Formula & Space group & Case & Functional & Result \\
\hline
Cd1 In4 P4 S1 & R3m & - & r²SCAN & harmonic mean of the directional hole effective masses 0.209 mₑ \\
SrPdBr6 & R-3 & -1% uniaxial strain along [1-100] & PET-OMAD-S (machine-learned potential) & cell volume per atom 29.3 A^3/atom \\